Computed values

| formula | symmetry | functional | electron density of states mass [m_e] | effective density of conduction states at 300 K [per cm³] | distance to the next conduction band [eV] | hole mass [m_e] | hole density of states mass [m_e] | effective density of valence states at 300 K [per cm³] |
|---|---|---|---|---|---|---|---|---|
| BiCuO3 | P21/c | DFT-r2SCAN | 3.2 | 1.4e+20 | 0.00 | 1.6 | 1.8 | 6.2e+19 |